Within HSE06+D3(BJ), triclinic Sb6SeS5 [P1, No. 1] (remark: doubtful: it includes the strain energy of another functional's geometry) is found to have an excess enthalpy over a mechanical mixture of Imm2 SbSe and Imm2 SbS of 3.402 meV atom⁻¹.

triclinic Sb3Se2S [P1, No. 1] was studied in r2SCAN+D3(BJ) (remark: doubtful: it includes the strain energy of another functional's geometry), where its excess enthalpy over a mechanical mixture of Imm2 SbSe and Imm2 SbS equals 2.580 meV atom⁻¹.